amorphous InGaZnO4 with 6.9 OH per nm², reaction O-GaMe2* + H2O → O-GaMe(OH)* + CH4 (co-reactant's ligand exchange; following O-H* + GaMe3 → O-GaMe2* + CH4; the grafted Ga is bonded to two O of the surface), 1.16 nm² cell / RPBE//r2SCAN+rVV10 (remark: not checked against measurements; one patch of a glass that a learned potential made) / binding energy before reaction (negative if bound): -0.20 eV / reaction energy at the most stable site found, from separated reactants to separated products: -1.12 eV
Si(001)-(2×1) with all other surface sites capped by H, reaction Si3H8(g) → SiH(SiH3)2* + H* (dissociative adsorption) at the two atoms of one dimer (bare Si and bare Si), surface cell area 2.36 nm² / RPBE//r2SCAN+rVV10 (remark: not checked against measurements) / binding energy before reaction (negative if bound): 0.19 eV / energy of reaction, from isolated reactants to product: -1.70 eV
α-cristobalite SiO2(101) with 4.9 single silanols per nm², reaction O-AlMe2* + O → O-AlMe(CH2)* + OH (hydrogen abstraction by a radical; following O-H* + AlMe3 → O-AlMe2* + CH4; the grafted Al is bonded to one O and one OH of the surface), 1.63 nm² cell / RPBE//r2SCAN+rVV10 (remark: not checked against measurements) / binding energy before reaction (negative if bound): -0.41 eV / E(separated products) − E(separated reactants): -0.29 eV
clean (11-20)-oriented GaN surface, reaction SiH4(g) → SiH3* + H* (dissociative adsorption; SiH3 goes to the N atom and H to the Ga atom) at two bonded surface atoms (bare Ga and bare N), surface cell area 1.14 nm² / r2SCAN+rVV10 (remark: not checked against measurements) / binding energy before reaction (negative if bound): -0.70 eV / energy of reaction, from isolated reactants to product: -1.91 eV
clean Si(001)-2×1, reaction NH3(g) → NH2* + H* (dissociative adsorption) at the two atoms of one dimer (bare Ge and bare Ge), 2.36 nm² cell / rev-vdW-DF2//r2SCAN+rVV10 (remark: not checked against measurements; the adsorbed state is at another site) / binding energy before reaction (negative if bound): -1.43 eV
Ge(001)-(2×1) with all other surface sites capped by H, reaction SiH3Cl(g) → SiH2Cl* + H* (dissociative adsorption) at the two atoms of one dimer (bare Ge and bare Ge), surface cell area 2.56 nm² / RPBE//r2SCAN+rVV10 (remark: not checked against measurements) / binding energy before reaction (negative if bound): 0.08 eV / energy of reaction, from isolated reactants to product: -0.95 eV
β-Si3N4(0001) terminated with 6.0 NH2/nm² and 6.0 NH/nm², etch step (*N)2(*NH)Si(NH2) + FNO(g) → (*N)2(*NH)SiF + NH2(NO)(g) (FNO replacing NH2), surface unit cell of 1.50 nm² / r2SCAN+rVV10 (remark: not checked against measurements) / initial-state adsorption energy E_ads (negative values indicate binding): -0.43 eV / energy of reaction between the separated reactants and the separated products: -1.59 eV / energy of the adsorbed product state with respect to the separated reactants: -2.14 eV / energy of the desorbed gaseous product relative to its adsorbed state: 0.55 eV
clean Si(001)-2×1, reaction SiH3CH3(g) → SiH2CH3* + H* (dissociative adsorption; SiH2CH3 goes to the Si atom and H to the Ga atom) at the two atoms of one dimer (bare Si and bare Ga), 2.36 nm² cell / RPBE//r2SCAN+rVV10 (remark: not checked against measurements) / binding energy before reaction (negative if bound): 0.06 eV / energy of reaction, from isolated reactants to product: -0.78 eV
hydroxylated wurtzite ZnO(0001) with 5.6×10¹⁴ cm⁻² bridging OH groups, reaction O-H* + GaCl3 → O-GaCl2* + HCl (first ligand exchange), surface cell area 1.08 nm² / HSE06-D3(BJ)//r2SCAN+rVV10 (remark: not checked against measurements; the polar slab has an unscreened field) / binding energy before reaction (negative if bound): -3.25 eV / E(separated products) − E(separated reactants): -1.54 eV / pre-desorption reaction energy, from separated reactants to adsorbed products: -2.07 eV / energy needed to release the adsorbed product into the gas phase: 0.53 eV
clean (110)-oriented In0.5Ga0.5As surface, reaction PH3(g) → PH2* + H* (dissociative adsorption; PH2 goes to the Ga atom and H to the As atom) at two bonded surface atoms (bare Ga and bare As), surface cell area 1.46 nm² / r2SCAN+rVV10 (remark: not checked against measurements; one random arrangement of the alloy) / binding energy before reaction (negative if bound): -0.76 eV / energy of reaction, from isolated reactants to product: -0.51 eV
GaAs(110), outermost Ga atoms each bonded to one OH, outermost As atoms each bonded to one H, reaction O-H* + Hf(NMe2)4 → O-Hf(NMe2)3* + HNMe2 (first ligand exchange), surface cell area 1.35 nm² / RPBE//r2SCAN+rVV10 (remark: not checked against measurements) / binding energy before reaction (negative if bound): 0.85 eV / E(separated products) − E(separated reactants): -0.20 eV / pre-desorption reaction energy, from separated reactants to adsorbed products: 0.10 eV / energy needed to release the adsorbed product into the gas phase: -0.30 eV
hydroxylated α-Al2O3(0001) surface (15.3 bridging OH nm⁻²), reaction O-H* + ZnEt2 → O-ZnEt* + C2H6 (first ligand exchange), surface cell area 1.37 nm² / r2SCAN+rVV10 (remark: not checked against measurements) / binding energy before reaction (negative if bound): -0.92 eV / E(separated products) − E(separated reactants): -1.66 eV / pre-desorption reaction energy, from separated reactants to adsorbed products: -1.98 eV / energy needed to release the adsorbed product into the gas phase: 0.32 eV
otherwise H-covered 4H-SiC(11-20), reaction B(CH3)3(g) → B(CH3)2* + CH3* (dissociative adsorption; B(CH3)2 goes to the C atom and CH3 to the Si atom) at two bonded surface atoms (bare Si and bare C), 1.07 nm² cell / ωB97M-V//r2SCAN+rVV10 (remark: not checked against measurements) / binding energy before reaction (negative if bound): -0.57 eV / energy of reaction, from isolated reactants to product: -2.31 eV
bare Pt(111) surface, etch step NF3(g) → F (on 1 Pt) + NF2 (on 1 Pt) (NF3 breaking its N-F bond), surface unit cell of 1.07 nm² / RPBE//r2SCAN+rVV10 (remark: not checked against measurements; its electronic state is in doubt) / initial-state adsorption energy E_ads (negative values indicate binding): 0.49 eV / reaction energy referenced to the separated reactants: -0.54 eV
unpassivated MgO(100) surface, etch step CH3F(g) → CH3 (on 1 O) + F (on 1 Mg) (CH3F breaking its C-F bond), 1.41 nm² supercell / HSE06-D3(BJ)//r2SCAN+rVV10 (remark: not checked against measurements) / binding energy of the reactant to the surface (negative if bound): -0.39 eV / ΔE_rxn from isolated reactants to product: -0.36 eV
clean InP(001)-2×4 with mixed dimers, reaction AsH2C(CH3)3(g) → AsHC(CH3)3* + H* (dissociative adsorption; AsHC(CH3)3 goes to the In atom and H to the P atom) at the two atoms of one dimer (bare In and bare P), 2.77 nm² cell / ωB97M-V//r2SCAN+rVV10 (remark: not checked against measurements) / binding energy before reaction (negative if bound): -0.94 eV / energy of reaction, from isolated reactants to product: -1.19 eV